Calculated properties

At the r2SCAN level, monoclinic YO(OH) shows a net magnetization of 0.00 Bohr magnetons per atom.

At the r2SCAN level, Cu2HgSnTe4 in I-42m shows a net magnetization of 0.00 Bohr magnetons per atom.